Calculations on an IrSbTe(001) slab (P2_13) (d_slab = 12.8 Å) with DFT-HSE06 yield an electron affinity of 4.34 eV. With r2SCAN+SOC, we obtain for a neutral Ba vacancy in Ba3Pd4Au4 (I-42m) (33-atom cell, from the pure elements) (remark: doubtful: it includes the strain energy of another functional's geometry) an energy of formation of 3.45 eV. With DFT-r2SCAN, we obtain for Ni5Sc (Cmmm) a magnetic moment of 0.29 μB/atom. Calculations on an Ag2SiTe3(010) slab (Cc) (d_slab = 6.6 Å) with DFT-HSE06 yield an ionization potential (IP) of 5.58 eV. Calculations on HfZr4Se7Te3 (P3m1) with rev-vdW-DF2 yield an electronic density of states near the Fermi level (within about 0.4 eV) of 0.245 states/eV per atom. Calculations on the point defect Al_Ge in BaGePtSr (R3m) (sublattice concentration 1/7) with r2SCAN+SOC yield an electronic density of states near the Fermi level (within about 0.4 eV) of 0.734 states/eV per atom. With DFT-PBEsol, we obtain for a neutral Y vacancy (next to 7 Pd, 6 Y and 1 Zn) in Y3Pd2Zn (P-3m1) (36-atom cell, from the pure elements) an energy of formation of 1.18 eV. Calculations on a H4PtSr(001) slab (Immm) (d_slab = 14.0 Å) with vdW-DF3-opt1 yield a computed smallest direct gap of 1.940 eV. Calculations on the point defect Al_Sn (site 2 of 2) in Ge3Si2Sn (Pmm2) (sublattice concentration 1/8) with PET-OMat-S (machine-learned potential) yield a substitutional energy of -0.14 eV. With DFT-PBEsol, we obtain for Mn2P2Zr (I4/mmm) a formation enthalpy of -0.95 eV/atom. Calculations on La3N6Ti2 (I4/mmm) with SevenNet-0 (machine-learned potential) (remark: without LO-TO splitting) yield a highest Γ-point phonon frequency of 732 1/cm. Calculations on the point defect Bi_Te (site 5 of 5) in Se5SnTe5Zr4 (P3m1) (sublattice concentration 1/15) with r2SCAN+D3(BJ) yield a lattice parameter a of 3.885 Å, a unit cell dimension c of 32.61 Å, a mean dopant–neighbour distance over the 3 closest atoms of 3.053 Å and a per-atom volume change ΔV/V0 of -0.115 %.